DFT results

We ran transition-state theory on r2SCAN+rVV10 (no better than guessing on published processes) on the initial uptake of methylsilane with no inhibitor on clean silicon (100) with p(2×2) buckled dimers versus amorphous SiO2 with OH groups at a density of 4.1 nm⁻² (precursor partial pressure 10 Pa) (remark: this method missed its lab check on sticking probabilities; first steps on ideal surfaces, not a film's selectivity; one patch of a glass that a learned potential made; the slab has a lower form; this approach missed its lab check on selectivity; uptake on bare Si may be too low) and found that its log₁₀ of the uptake rate on bare Si relative to that on SiO2 (T = 400 °C) is 9.8 and its log₁₀ of the uptake rate on bare Si relative to that on SiO2 (T = 500 °C) is 8.5.